HSE06@PBE predicts that InGa2AlP4 in Pm (+1% uniaxial strain along [001]) has a calculated band gap of 1.98 eV.